First-principles data

With HSE, we obtain for an isolated sheet of ordered Hg0.5Zn0.5I2 a calculated Eg of 2.95 eV.
Calculations on CaGaGeH (No. 156) with GGA-PBEsol yield a calculated Eg of 0.35 eV.